Simulation summary

- Li2MnSiS4 (space group I-4): HSE06 calculated minimum direct energy gap 4.09 eV, ρ 2.32 g/cc, E_compound − E_competing phases 8 meV/atom
- In2SnTe (space group I-42d): HSE06 formation energy -0.21 eV/atom
- KCuZnTe2 (space group I-4m2): r²SCANh magnetic moment per atom 0.00 μB/atom
- Pd2Au3 (space group Cmcm): r²SCAN magnetic moment per atom 0.00 μB/atom
- Na6(PO4)2·H2O (space group C2/c): r²SCAN+rVV10 elastic shear modulus 32 GPa, Young's modulus 80 GPa
- LaPt6B2 (space group R-3m): r²SCAN magnetic moment per atom 0.00 μB/atom
- Ba2MgMoO6 (space group Fm-3m): AFQMC on cohesion (against r²SCAN) AFQMC correction to the cohesive energy -0.02 eV/atom
- Chevrel-phase AgMo6S8: r²SCAN V/N 18.3 Å³/atom
- Ir2Pt4Si5 (space group P21/m): r²SCAN ρ 13.13 g/cc, atomisation energy per atom 6.17 eV/atom, electronic density of states at the Fermi level N(EF) 0.263 per eV per atom
- La3Ni2Cu3 (space group P-62m): r²SCAN elastic shear modulus 16 GPa, Young's modulus 44 GPa
- Mn2Co3Ga (space group Cmmm): r²SCAN elastic shear modulus 99 GPa, Young's modulus 248 GPa
- LiMgAlF6 (space group P321): the RPA on formation and cohesion (on r²SCAN's orbitals) RPA atomization energy per atom 4.86 eV/atom, formation energy in the random phase approximation -3.71 eV/atom
- K2PdF5 (space group P4/mmm): r²SCAN+rVV10 formation energy -2.35 eV/atom
- BiS2 (space group C2/m): rev-vdW-DF2 ρ 6.30 g/cc, E_compound − E_competing phases 5 meV/atom
- Ca5V3O12 (space group P212121): r²SCAN+U calculated bandgap energy 0.55 eV
- Ba3MoN4 (space group Pbca): HSE06 calculated bandgap energy 2.80 eV